initially bare anatase TiO2(001), after replacing 3.1 O per nm² by 2 F each, removal of one surface atom as TiF4(g), 1.28 nm² cell; HSE06//r²SCAN+rVV10 (remark: not checked against measurements; an upper bound; the starting surface has a lower form); lowest removal energy found among the sites, with any ligands supplied by the surface: 4.29 eV
initially clean (100) surface of ZrN after 1.2 N per nm² have each been replaced by 2 O, removal of one surface atom as ZrO2(g), 0.84 nm² cell; rev-vdW-DF2//r²SCAN+rVV10 (remark: not checked against measurements; an upper bound); lowest removal energy found among the sites, with any ligands supplied by the surface: 8.73 eV